Computed values

Task: estimate the r2SCAN+U result for MnV2O7 in P2_1.
Answer: volume 14.2 Å³ per atom